Computed values

Compound & Symmetry & Case & Theory & Remark & Result \\
\hline
(110) TiFe surface & Pm$\bar{3}$m & 6.2 Å film & MACE-MPA-0 (machine-learned potential) & - & surface formation energy 2.43 J/m² \\
WMoTe$_{4}$ & Pmn2$_{1}$ & 2D sheet, 1 layer & revPBE & - & mean density of states in a window of roughly ±0.2 eV centred on E$_{F}$ 0.188 states/eV per atom \\
cadmium telluride & - & antimony replacing tellurium, 1 in 16 & PET-OMAD-S (machine-learned potential) & - & substitution energy E$_{sub}$ 1.26 eV \\
(110) B2 cobalt aluminide surface & - & 4.0 Å film & DFT (PBEsol) & - & surface formation energy 2.54 J/m² \\
tetragonal lead titanate & - & neutral lead-on-titanium antisite defect, 30-atom cell, from the pure elements & DFT (PBEsol) & doubtful & ΔE$_{f}$ 7.76 eV \\
MoSSe & P$\bar{3}$m1 & neutral selenium vacancy, 24-atom cell, from the pure elements & r2SCAN+D3(BJ) & - & ΔE$_{f}$ 2.95 eV \\
(100) TaMo surface & Cmmm & 9.6 Å film & DFT (PBE) & doubtful: it includes the strain energy of another functional's geometry & surface formation energy 3.24 J/m² \\
(100) VNbO$_{4}$ surface & I$\bar{4}$m2 & 7.7 Å film & LDA+U & - & ionisation energy 5.65 eV \\